Computed values

180° domain wall on the (010) plane of Pca2_1 ZrO2, in-register polar layers with reversed tetragonal pattern (locally Pbca), a strained 0%, b strained -3%
functional: r2SCAN+rVV10
mean bond length of Zr (at the moving wall's transition state): 2.186 Å

t-ZrO2:In (P42/nmc) with 6.25% In on the cation sublattice and 1.56% charge-compensating V_O on the O sublattice, Zr30In2O63 SQS supercell, one configuration, matched to the polar phase's (111) plane at -2% biaxial strain, own lowest-energy orientation
functional: r2SCAN+rVV10
mean bond length of Zr: 2.146 Å